Simulation summary

| Compound | Space group | Case | Theory | Result |
|---|---|---|---|---|
| Ag2 B1 In1 S4 | I-4, No. 82 | - | r2SCAN | rigidity modulus 18 GPa; Young's modulus 49 GPa |
| Be1 N8 Si4 Zn3 | P2_1, No. 4 | - | HSE06 | total magnetic moment per atom 0.00 μB/atom |
| Na4Ca2N | P-3m1 | - | r2SCAN+rVV10 | heat of formation -0.39 eV atom⁻¹ |
| O7 Ti4 | P1, No. 1 | - | r2SCAN+U | bulk elastic modulus 186 GPa |
| O6 Sb2 Zn1 | P4_2/mnm, No. 136 | temperature: 300 | Boltzmann equation in PET-MAD, on a structure that the potential relaxed and DFT didn't | orientationally averaged κ_ph at T = 300 K from the BTE with MLIP force constants 18.13 W/m-K; MLIP-BTE lattice thermal conductivity κ_L in the best-conducting direction at 300 K 18.17 W/m-K; lattice contribution to the thermal conductivity at 300 K, minimized over direction (Boltzmann equation, ML interatomic potential) 18.05 W/m-K; lattice thermal conductivity anisotropy ratio κ_max/κ_min at 300 K (BTE, machine-learned potential) 1.01; mean phonon thermal conductivity κ_ph at 300 K for isotopically pure material (Boltzmann transport, machine-learned force field) 18.54 W/m-K; MLIP-predicted mean relative line width of the phonon modes at 300 K from the Peierls-Boltzmann equation 1.09 % |
| AlSe | R3m | - | HSE06+D3 | heat of formation -0.78 eV atom⁻¹ |
| ScGeTe3 | R-3 | - | r2SCAN | cell volume per atom 32.6 Å³/atom |
| Be6SiO8 | Cmc21 | - | r2SCAN | total magnetic moment per atom 0.00 μB/atom |